First-principles data

Calculations on tetrakis(dimethylamido)hafnium adsorbed on a full inhibitor layer of butyltrihydroxysilane (bound by Si(nBu)(OH)3 → SiC4H11O3* + ½ H2; 5.1 per nm²) on Ru(0001) (clean surface) (in-plane cell area 1.57 nm²) with transition-state theory on r2SCAN+rVV10 (remark: not checked against measurements; with estimated vibrations) yield a log10 of the first-order rate constant for molecular desorption in s⁻¹ at 150 °C of 12.4.
Calculations on trihydrido(trimethylamine)aluminium adsorbed on a full inhibitor layer of butanethiol (bound by BuSH → C4H9S* + ½ H2; 6.1 per nm²), less one molecule per cell, on Cu(111) (clean surface) (in-plane cell area 1.48 nm²) with transition-state theory on optB88-vdW//r2SCAN+rVV10 (remark: not checked against measurements; it binds more strongly between the inhibitors; rates may be too high at low temperature; with estimated vibrations) yield a log10 of the first-order rate constant for molecular desorption in s⁻¹ at 150 °C of 11.1, a log10 of the first-order rate constant for molecular desorption in s⁻¹ at 250 °C of 12.1 and a log10 of the first-order rate constant for molecular desorption in s⁻¹ at 350 °C of 12.8.
With transition-state theory on optB88-vdW//r2SCAN+rVV10, we obtain for WF6 adsorbed on a full inhibitor layer of bis(dimethylamino)dimethylsilane (bound by SiMe2(NMe2)2 → SiC4H12N* + C2H6N*; 1.3 per nm²) on W(110) (clean surface) (in-plane cell area 1.48 nm²) (remark: not checked against measurements; the inhibitors move aside, over an unknown barrier; with estimated vibrations) a log10 of the first-order rate constant for molecular desorption in s⁻¹ at 250 °C of 12.5.
With transition-state theory on optB88-vdW//r2SCAN+rVV10, we obtain for Mo(CO)6 adsorbed on Ge(100)-(2×1), with one H on each dimer atom (1.28 nm² cell) (remark: not checked against measurements) a log10 of the first-order rate constant for molecular desorption in s⁻¹ at 150 °C of 11.5 and a log10 of the first-order rate constant for molecular desorption in s⁻¹ at 250 °C of 12.5.
Calculations on H2 adsorbed on Si(100)-(2×1), with one H on each dimer atom, carrying the product of Ru(chd)(CO)3 → Ru(chd)(CO)2* + CO (in-plane cell area 1.18 nm²) with transition-state theory on HSE06-D3(BJ)//r2SCAN+rVV10 (remark: not checked against measurements) yield a log10 of the first-order rate constant for molecular desorption in s⁻¹ at 150 °C of 12.5, a log10 of the first-order rate constant for molecular desorption in s⁻¹ at 250 °C of 12.5, a log10 of the first-order rate constant for molecular desorption in s⁻¹ at 350 °C of 12.5 and a log10 of the first-order rate constant for molecular desorption in s⁻¹ at 450 °C of 12.4.
Calculations on HfCl4 adsorbed on a full inhibitor layer of 3-hexyne (bound by hexyne + H* → C6H11*; 3.1 per nm²) on TiN(111) terminated by a full O overlayer where the next N plane would sit, with one H per three O (in-plane cell area 1.62 nm²) with transition-state theory on r2SCAN+rVV10 (remark: not checked against measurements; with estimated vibrations) yield a log10 of the first-order rate constant for molecular desorption in s⁻¹ at 150 °C of 12.6.
Calculations on MoO2Cl2 adsorbed on a full inhibitor layer of (dimethylamino)dimethyl(octyl)silane (bound by SiMe2(nOct)(NMe2) + H* → SiC10H23* + C2H7N; 2.7 per nm²) on amorphous Al2O3 with 7.2 OH/nm² (in-plane cell area 1.11 nm²) with transition-state theory on rev-vdW-DF2//r2SCAN+rVV10 (remark: not checked against measurements; one patch of a glass that a learned potential made; the slab has a lower form; with estimated vibrations) yield a log10 of the first-order rate constant for molecular desorption in s⁻¹ at 250 °C of 12.2.
Calculations on H2 adsorbed on O-Mo(NtBu)2(NMe2)* on amorphous HfO2 (6.7 OH nm⁻²) formed from (tBuN)2(NMe2)2Mo and O-H* by HNMe2 elimination (in-plane cell area 2.39 nm²) with transition-state theory on ωB97M-V//r2SCAN+rVV10 (remark: not checked against measurements; one patch of a glass that a learned potential made; the reference surface relaxed to a lower form) yield a log10 of the first-order rate constant for molecular desorption in s⁻¹ at 150 °C of 12.7, a log10 of the first-order rate constant for molecular desorption in s⁻¹ at 250 °C of 12.7, a log10 of the first-order rate constant for molecular desorption in s⁻¹ at 350 °C of 12.7 and a log10 of the first-order rate constant for molecular desorption in s⁻¹ at 450 °C of 12.7.
With transition-state theory on ωB97M-V//r2SCAN+rVV10, we obtain for tricarbonyl(trimethylenemethane)ruthenium adsorbed on a full inhibitor layer of (tert-butyl)(dimethylamino)dimethylsilane (bound by SiMe2(tBu)(NMe2) + H* → SiC6H15* + C2H7N; 0.7 per nm²) on methylated amorphous SiO2 with 2.8 Si-CH3/nm² and 1.4 OH/nm² (model of SiOCH) (in-plane cell area 1.45 nm²) (remark: not checked against measurements; one patch of a glass that a learned potential made; the slab may have a lower form; with estimated vibrations) a log10 of the first-order rate constant for molecular desorption in s⁻¹ at 150 °C of 11.4 and a log10 of the first-order rate constant for molecular desorption in s⁻¹ at 250 °C of 12.6.
Calculations on bis(dimethylamino)dimethylsilane adsorbed on w-CoO(0001) with a bridging OH density of 5.7 × 10¹⁴ cm⁻² (Co native oxide model) (in-plane cell area 1.40 nm²) with transition-state theory on HSE06-D3(BJ)//r2SCAN+rVV10 (remark: not checked against measurements; includes a rearrangement of the surface) yield a log10 of the first-order rate constant for molecular desorption in s⁻¹ at 150 °C of 11.8.
With transition-state theory on rev-vdW-DF2//r2SCAN+rVV10, we obtain for AlCl3 adsorbed on a full inhibitor layer of butanethiol (bound by BuSH → C4H9S* + ½ H2; 5.9 per nm²), less one molecule per cell, on Mo(110) (clean surface) (in-plane cell area 1.54 nm²) (remark: not checked against measurements; it binds more strongly between the inhibitors; with estimated vibrations) a log10 of the first-order rate constant for molecular desorption in s⁻¹ at 150 °C of 12.2.
Calculations on tetrakis(dimethylamido)hafnium adsorbed on a full inhibitor layer of phenol (bound by phenol → C6H5O* + H*; 1.7 per nm²), less one molecule per cell, on a-Si3N4 with 4.3 NH2/nm² and 4.3 NH/nm² (in-plane cell area 1.16 nm²) with transition-state theory on rev-vdW-DF2//r2SCAN+rVV10 (remark: not checked against measurements; one patch of a glass that a learned potential made; the slab has a lower form; with estimated vibrations) yield a log10 of the first-order rate constant for molecular desorption in s⁻¹ at 150 °C of 11.9.